DFT results

compound; symmetry; system; functional; remark; result
gas-phase ion-pair formation e⁻ + Ta(NtBu)(NH2)3 → Ta(NH2)3⁺ + NtBu⁻ + e⁻; -; -; B2GP-PLYP-D3(BJ)//ωB97X-D3(BJ); not checked against measurements; reaction threshold energy from thermochemistry at 0 K 11.74 eV
CuAl2; I4/mcm; free-standing 1.48 nm diameter [110] nanowire, 102 atoms per repeat, as Al68Cu34; PBEsol on rescaled r2SCAN geometries; not checked against measurements; "per-atom excess energy E_exc vs. bulk (0 K) 0.362 eV/atom; excess energy per unit nominal surface area at 0 K 1.49 J/m²"